Within r2SCAN, harmonic, SrCa3Al3Si5 [P3m1] is found to have a lowest zone-centre optical mode frequency calculated with r2SCAN (negative if imaginary) of 68 cm-1, a frequency of the top phonon branch at Γ at the r2SCAN level, ignoring LO-TO splitting of 463 cm-1, a lowest r2SCAN vibrational frequency among modes that double the unit cell (negative for an imaginary mode) of 35 cm-1, a frequency of the most unstable phonon mode from r2SCAN (negative, or 0 if all modes are stable) of 0 cm-1, a max. phonon freq. (r2SCAN) of 463 cm-1 and an average phonon frequency (r2SCAN) of 214 cm-1.

BiNiO3 (bismuth nickelate) [P-1] was studied in r2SCAN+U, where its lowest optical phonon frequency at Γ equals 73 cm-1.

La4Ni2O9 [P2/c] was studied in r2SCAN+U, where its volume per atom equals 12.8 Å³/atom.

DyVO4 [I41/a] was studied in r2SCAN meta-GGA, where its electronic contribution to the dielectric constant equals 4.63, its lowest optical phonon frequency at Γ equals 117 cm-1, its wavenumber of the highest vibrational mode at the Brillouin zone center with TO–LO splitting equals 920 cm-1 and its average polar-mode frequency ⟨ω⟩ equals 199 cm-1.

LiGaO2 [Cm] was studied in r2SCAN meta-GGA, where its electron band mass equals 0.50 m_e.

ScZr4C4O [I4/m] (spin-orbit: if heavy) was studied in r2SCAN meta-GGA, where its minimum over directions of the phonon-limited resistivity ρ at 300 K (r2SCAN, with SOC correction if any) equals 14.50 μΩ-cm, its resistivity along the most resistive direction divided by that along the least resistive (r²SCAN, any spin-orbit correction included) equals 1.43, its phonon-limited resistivity at 77 K from the Ziman formula (r2SCAN, including any spin-orbit correction) equals 0.99 μΩ-cm, its phonon-limited TCR at 300 K equals 0.506 % per K, its Drude relaxation time at 300 K (r2SCAN, with any spin-orbit correction) equals 17.0 fs and its ħω_p (r2SCAN, incl. any SOC correction) equals 3.99 eV.

CsBiO3 (10-10) [P6_3/mmc] was studied in r2SCAN+rVV10, where its surface energy σ equals 0.24 J/m^2.

stibiotantalite (TaSbO4) was studied in r2SCAN meta-GGA, where its bulk modulus B equals 81 GPa.